monoclinic ZrO2 (P21/c), C on O's site next to Si on Zr's site, charge -2, at a 4-fold site of O, C1 symmetry, local vibrational mode: the highest of 2, shared by the defect's Si and C by r2SCAN (remark: its lab check passed, but had no case like this; the structure may be metastable in r2SCAN) -> Δω_harm (²⁸Si→³⁰Si at defect Si) -7.3 cm^-1, change in harmonic wavenumber when the defect's carbon-12 atom is replaced by carbon-13 -7.3 cm^-1, ¹⁶O → ¹⁸O isotope shift of the harmonic frequency for an O atom 1.66 Å from the defect Si atom -3.1 cm^-1